When lead mercury sulfide (PbHgS2) [R3m, rhombohedral] is calculated with HSE06@PBE, the calculated bandgap is 1.01 eV.
When B2NP [P-6m2] is calculated with TPSS, the calculated bandgap is 0.00 eV.
We ran LDA on TlI [Cmcm] and found that its calculated bandgap is 1.79 eV. When it is measured, the band gap is 2.8 eV.
When tungsten molybdenum vanadium sulfide (W2MoVS8) [Pmm2, orthorhombic] (-0.75% biaxial strain in the (010) plane) is calculated with PBE+D3(BJ), the calculated bandgap is 0.00 eV.